DFT results

With r²SCAN on HSE06 geometries, we obtain for Na on Zn's site next to Na on Zn's site in wurtzite ZnO in P63mc (charge -1, spin 1/2, about Cs symmetry, nucleus: Zn with 4 O at 1.93 to 2.00 Å, 4.59 Å from the atom with the most spin, mean of 2 alike) a ⁶⁷Zn quadrupolar coupling constant C<sub>Q</sub> of -8.04 MHz and a Voronoi spin population of the atom of 0.004 electrons.